Calculated properties

r²SCAN gives the (11-21) surface of TaFeB (P-62m) a surface energy of 3.28 J/m2.
r²SCAN gives the tetragonal AlNi4Zr5(121) surface (P4/m, no. 83) (no spin) a surface energy of 1.94 J/m2.
r²SCAN predicts that the orthorhombic AgCu4Sr(131) surface (Cmmm, no. 65) has a surface energy of 1.05 J/m2.
r²SCAN gives the monoclinic K3BAs2(001) surface (C2/c, no. 15) a surface energy of 0.27 J/m2.
r²SCAN+rVV10 predicts that the hexagonal Pr2NCl(10-16) surface (P63/mmc, no. 194) has a surface energy of 1.05 J/m2.
PBEsol gives the rhombohedral IrBi6O12(10-10) surface (R-3, no. 148) a surface energy of 0.43 J/m2.
r²SCAN predicts that the cubic Nd6CaSe8(100) surface (Fm-3m, no. 225) has a surface energy of 0.52 J/m2.
r²SCAN+rVV10 predicts that the tetragonal Ir3Ni(112) surface (I4/mmm, no. 139) has a surface energy of 2.79 J/m2.